r2SCAN gives K₂Na₂Sb₂F₁₀·3H₂O (No. 63) a nearest-neighbour bond length d(O–H) of 0.97 angstrom, a nearest-neighbour bond length d(H–F) of 1.98 angstrom, a nearest-neighbour bond length d(Sb–F) of 2.00 angstrom, a nearest-neighbour bond length d(Na–F) of 2.23 angstrom and a nearest-neighbour bond length d(K–F) of 2.71 angstrom.
r²SCAN+U predicts that CaFeGe2O6 (C2/c) has a nearest-neighbour bond length d(Ge–O) of 1.72 angstrom, a nearest-neighbour bond length d(Fe–O) of 2.09 angstrom and a nearest-neighbour bond length d(Ca–O) of 2.35 angstrom.